an O vacancy with added H near the interface of amorphous Al2O3 on amorphous InGaZnO4 (2.0 Å into the amorphous Al2O3 from interface 1) was studied in r²SCAN (remark: one site in one model; a lower structure may be missing; the passivant doesn't stay bonded at the defect; binding against interstitial H probably comes from the glass's unlike sites, not an attraction; includes a wider rearrangement of the stack; its depth differs with its charge; not checked against measurements), where its E_bind (> 0 if bound) relative to interstitial H 5.2 Å into amorphous Al2O3, E_F at mid-gap (a-InGaZnO4) equals 1.56 eV.